crystal, symmetry, method, electronic DOS in a window of about ±0.2 eV centered on the Fermi energy [states/eV per atom]
SSeTe2Zr2, P3m1, DFT (LDA), 0.552